Computed values

PBEsol gives monoclinic ordered Cs₀.₅K₀.₅InO (Cm) a directionally averaged hole effective mass (harmonic mean) of 1.144 m₀.
r2SCAN predicts that monoclinic La₂Ir₅PtCd (Cm) (at 20 GPa) has a mean density of states in a window of roughly ±0.2 eV centred on EF of 0.812 states/eV per atom.
r²SCAN+rVV10 gives cubic ScMnNi₄ (F-43m) a total magnetic moment per atom of 0.9 Bohr magnetons per atom.
PET-OMat-S (machine-learned potential) gives monoclinic PbSn₄Te₅ (C2/m) (remark: without LO-TO splitting) a top zone-centre optical mode of 111 cm⁻¹.
rSCAN gives cubic titanium trialuminide (-0.75% biaxial strain in the (001) plane) a mean atomic volume of 15 Å³/atom.
PBEsol gives rhombohedral ordered Cd₀.₇₅Hg₀.₂₅S₀.₅Se₀.₅ (R3m) (+0.8% biaxial strain in the (11-20) plane) (remark: doubtful: the gap is so narrow that the bands may be crossed or inverted) a calculated band gap Eg of 0.1 eV.
HISS gives tetragonal WPd₄ (I4/m) (on the lattice of WNi4) a mean density of states in a window of roughly ±0.2 eV centred on EF of 0.457 states/eV per atom.
PBEsol predicts that tetragonal Ti₅Se₄ (I4/m) (at 7.5 GPa) has a mean atomic volume of 16 Å³/atom.